Simulation summary

crystal; space group; case; functional; remark; result
wurtzite AlN with 4.17% Zn and 4.17% Zr on the cation sublattice; -; stress-free, Al44Zn2Zr2N48 SQS supercell, one configuration; DFT (r2SCAN); -; longitudinal bulk acoustic wave velocity along the c axis, open circuit 10.37 km/s
wurtzite AlN(0001) thin-film capacitor with its top and bottom Rh(111) electrodes shorted together; -; 8-cation-layer film, fcc Rh electrodes strained to the film's lattice, monodomain, sharp interfaces; PBEsol with a finer k-mesh on r²SCAN+rVV10 geometries; the same calculation in HSE06 missed its lab check; "electron injection barrier at the electrode from which the polarization points away 2.85 eV; conduction-band offset from the electrode Fermi level (P toward the interface) 2.79 eV; EF − EV at the interface that the polarisation points away from 1.37 eV; hole barrier height for polarization directed toward the interface 1.43 eV"
aluminum; Fm-3m; Ru substituting for Al at the (111) coherent twin boundary; r²SCAN (VASP); -; "Bader charge on Ru at the site closest to the fault plane -3.4 e; distance from Ru on the site closest to the fault plane to its nearest Al neighbor 2.742 angstrom; off-center displacement of Ru at the site closest to the fault plane 0.00 angstrom; Bader charge of Ru far from the fault -3.4 e; smallest ruthenium–aluminum separation well away from the fault 2.740 angstrom; off-site shift Δr(Ru) at a site remote from the fault 0.00 angstrom"
amorphous In-Zn-O with In:Zn = 1:3; -; "O atom (bonded to 1 In and 3 Zn; 3.51 Å from the defect) (the higher in coupling of 2 such) at an O vacancy (charge +2; the missing O was bonded to 2 In and 2 Zn; nearest metals Zn at 1.8 Å, Zn at 2.4 Å, In at 2.6 Å, Zn at 2.6 Å and In at 2.7 Å)"; LAK on r²SCAN geometries; "such values missed their lab check; a learned potential made the glass"; C_Q (e²qQ/h) of ¹⁷O -1.87 MHz
m-hafnia; -; complex of Sr incorporated on the Hf sublattice and C incorporated on the O sublattice (SrHf–CO), charge +2, at a 3-fold site of O, C1 symmetry, local vibrational mode: the 2nd highest of 3, mainly a stretch of O-C; DFT (r2SCAN); its lab check passed, but had no case like this; "harmonic isotope shift ν(¹³C) − ν(¹²C) for substitution of the defect C atom -28.4 cm-1; harmonic isotopic shift on replacing ¹⁶O with ¹⁸O at a site 1.35 Å from the defect's C -15.4 cm-1"
Si(100)-(2×1) slab with one NH2 at the same end of every dimer in a row and one H at the opposite end; -; "surface Si atom (bonded to 3 Si, and to C of the adsorbate; 1.7 Å below the adsorbate-free surface's top heavy atom) beside reacted CO (turned into CH2NO (with NH2 from the slab, on Si)), surface coverage 0.85 nm⁻²"; r²SCAN+rVV10; other products may be lower; "min. Si-Si bond distance 2.36 angstrom; max. Si-Si bond distance 2.41 angstrom; silicon–carbon bond distance to the adsorbate 1.94 angstrom"
clean α-Al2O3(0001); -; ligand transfer O* + CF4 → O-CF3* + F*, which hands F to a top Al atom (originally bonded to 3 O), cell area 1.37 nm²; rev-vdW-DF2//r²SCAN+rVV10; "not checked against measurements; other bonds change too"; reaction energy with the separated reactants as the zero of energy -2.43 eV
polar orthorhombic (Pca21) Hf0.5Zr0.5O2 with In on 3.12% of the cation sites and Ta on 3.12% of the cation sites; -; stress-free, Hf15Zr15InTaO64 SQS supercell, one configuration; r²SCAN+rVV10; -; "mean static dielectric constant at fixed strain 23.0; low-frequency dielectric constant along [100], the long axis, at constant strain 20.2; b-axis static k value at fixed strain 24.9; polar-axis (c) static dielectric constant, strain-clamped 23.9"
amorphous In-Zn oxide (In:Zn = 1:5); -; "Zn atom (bonded to 4 O; to 5 O without the defect; 2.03 Å from the defect) at an O vacancy holding one H (charge +1; as H on metal; the missing O was bonded to 4 Zn; nearest metals Zn at 2.0 Å, Zn at 2.1 Å, Zn at 2.2 Å, Zn at 2.6 Å and Zn at 3.6 Å)"; HSE06 on r²SCAN geometries; "such values missed their lab check; a learned potential made the glass; includes a lasting rearrangement of the glass"; C_Q(⁶⁷Zn) 15.0 MHz
complex-formation equilibrium Al(C6H4O2)(H2O)4⁺ + C6H4O2²⁻ = Al(C6H4O2)2(H2O)2⁻ + 2 H2O in aqueous medium; -; ligand, in any protonation state: catecholate; ωB97M-V/SMD//B3LYP-D4 with no outer waters; "this method missed its lab check; the method's mean absolute error on like measurements is 8.1 log units"; "log10 K_assoc at T = 25 °C 33.4; standard Gibbs energy of reaction (ΔrG°) at 25 °C -190.5 kJ/mol"
2H-WS2; P63/mmc; Mg on W's site; r²SCAN+rVV10 with HSE06 band edges; -; "(−/0) defect level above the top of the valence band 0.36 eV; (−/0) defect level below the bottom of the conduction band 1.22 eV; (2−/−) defect level above the top of the valence band 0.95 eV; (2−/−) defect level below the bottom of the conduction band 0.63 eV"
amorphous Ga-Zn-O with Ga:Zn = 1:2; -; "Zn atom (with a share of the trapped electrons; neighbours O at 2.07, 2.07 and 2.15 Å; nearest metal Ga at 2.39 Å; 3.21 Å from the defect) at an O vacancy holding one H (charge -1; as H on metal; the missing O was bonded to 2 Ga and 2 Zn; nearest metals Ga at 1.8 Å, Zn at 2.6 Å, Zn at 2.8 Å, Zn at 3.3 Å and Zn at 3.4 Å)"; LAK on r²SCAN geometries; "such values missed their lab check; a learned potential made the glass; metals trap two of the electrons, and in HSE06 such forms are almost never as stable as charge +1; includes a lasting rearrangement of the glass"; "C_Q(⁶⁷Zn) -25.3 MHz; ηQ 0.48"
gas-phase reaction MoO2Br2 + SiH4 → MoO2HBr + SiH3Br; -; -; CCSD(T)//PBE0-D3(BJ); not checked against measurements; reaction enthalpy ΔHr at T = 298 K 55.1 kJ/mol
H2S adsorbed on W(110)-(2×1)-O with 0.5 ML O in threefold hollows; -; intact molecule, surface coverage 0.88 nm^-2; rev-vdW-DF2; "not checked against measurements; at best metastable, as a reacted form is lower in r2SCAN+rVV10"; Ead (negative values indicate attraction to the surface) -0.71 eV
amorphous InGaZnO4 of low density (5.53 g/cm³); -; "O atom (bonded to 2 Ga and 1 Zn; 3.69 Å from the defect) at interstitial H (charge -1; as H on metal; nearest metals Zn at 1.6 Å, Ga at 2.0 Å, Zn at 3.0 Å, Zn at 3.1 Å and In at 3.2 Å)"; LAK on r²SCAN geometries; "such values missed their lab check; a learned potential made the glass; usually not the lowest form at this charge"; C_Q (e²qQ/h) of ¹⁷O 3.71 MHz
TiN (100), bare; -; "reaction [C2H5O]* + Ru(tmm)(CO)3 → [C2H5O]Ru(tmm)(CO)2* + CO (Ru(tmm)(CO)3 = tricarbonyl(trimethylenemethane)ruthenium) at a full inhibitor layer of ethanol (bound by EtOH → C2H5O* + ½ H2; 6.7 per nm²), supercell area of 1.78 nm²"; r²SCAN+rVV10; "not checked against measurements; from a constrained structure, not a true saddle"; transition-state energy referenced to the reactants at infinite separation 4.84 eV
Nd-substituted GaN in the layered hexagonal phase, kept flat, with Nd at 8.33% cation-site occupancy; -; stress-free, Ga44Nd4N48 SQS supercell, one configuration; r²SCAN+rVV10; not checked against measurements; "a-axis lattice parameter 3.373 angstrom; c lattice parameter 4.775 angstrom"
polar orthorhombic (Pca21) HfO2 with Al on 12.5% of the cation sites and Ta on 12.5% of the cation sites; -; stress-free, one quasi-random Hf24Al4Ta4O64 cell, lowest unconstrained path found for polarization reversal in 32 formula units; DFT-PBEsol; "not checked against measurements; the path passes a structure below both polar states"; polarisation switching barrier 18.2 meV per formula unit
(La, Ta) co-doped anatase TiO2 (1 La_Ti + 1 Ta_Ti in 8 f.u.); -; space group P1, fully optimized lattice, most stable atomic arrangement found; r²SCAN+rVV10; not checked against measurements; "length of the shortest cell axis 3.771 angstrom; second-longest lattice constant 3.804 angstrom; length of the longest cell axis 10.476 angstrom; volume per f.u. 37.56 Å³; maximum atomic displacement from ideal positions 0.78 angstrom"
β-ZrF4(100) with one ZrF4 adunit; -; cell area 1.54 nm²; r²SCAN+rVV10; -; "VBM position of the slab on the absolute vacuum scale -10.55 eV; conduction band minimum of the slab relative to vacuum -5.33 eV"
OH-terminated amorphous SiO2 (4.1 OH nm⁻²); -; "reaction [C4H10O3P]* + Mo(cht)(CO)3 → [C4H10O3P]Mo(cht)(CO)2* + CO (Mo(cht)(CO)3 = tricarbonyl(cycloheptatriene)molybdenum) at a full inhibitor layer of butylphosphonic acid (bound by BuPO3H2 + OH* → PC4H10O3* + H2O; 3.4 per nm²), less one molecule per cell,, supercell area of 1.45 nm²"; optB88-vdW//r²SCAN+rVV10; "not checked against measurements; one patch of a glass that a learned potential made; the slab has a lower form"; reaction energy to the adsorbed products, relative to the separated reactants 0.05 eV
gas-phase reaction PH2(NiPr2) → PH + HNiPr2; -; -; transition-state theory on ωB97M(2)//PBE0-D3(BJ); "not checked against measurements; the products need a change of spin"; "log10 k_uni (s⁻¹) in the high-pressure limit at 200 °C -10.6; log10 k_uni (s⁻¹) in the high-pressure limit at 300 °C -6.4; log10 k_uni (s⁻¹) in the high-pressure limit at 400 °C -3.4"
Ir(111), with a quarter layer of O in fcc hollows (2×2); -; "surface Ir atom (bonded to 9 Ir, and to C of the adsorbate; 1.1 Å below the adsorbate-free surface's top heavy atom) beside reacted ZnEt2 (split into C2H5Zn (on Ir) and C2H5 (on Ir)), coverage 0.98 per nm²"; RPBE ΔSCF on r²SCAN+rVV10 geometries; "its lab check passed, but had no case like this; other products may be lower"; "BE(Ir 4f7/2) relative to the Fermi edge with single-line experimental calibration 60.31 eV; Ir 4f7/2 core-level shift with respect to the substrate line -0.50 eV"
Pt2Al3; P-3m1; interstitial Pt (Pt_i); PBEsol + transition-state theory with r²SCAN vibrations; "the same calculation in r2SCAN missed its lab check on diffusion in compounds; a lower path may exist"; log₁₀ of the defect's own diffusivity parallel to c (cm²/s, not multiplied by defect concentration) at 300 °C -27.6